Simulation summary

Calculations on Al at the Σ5 (210)[001] symmetric tilt grain boundary in fcc Cu (one solute atom per 0.86 nm²) with DFT (PBEsol) (remark: only its sign in r2SCAN was checked against measurements) yield a Δ(2γ_int) per solute atom in the Rice-Wang model, solute in the as-cleaved position (negative = embrittling) of 0.15 eV.
Calculations on Ru (hcp) sigma-7 (21-30)[0001] symmetric tilt boundary containing Cl (one segregated atom for every 0.61 nm² of boundary) with DFT (r2SCAN) (remark: only its sign was checked against measurements; the host has moments that may be an artifact) yield a Rice-Wang ΔW_sep per solute, most favorable free-surface site on either side of the fracture (< 0 embrittling) of -4.55 eV and an areal change in separation energy caused by the solute, for the most favorable site on either fracture surface of -1.20 J m-2.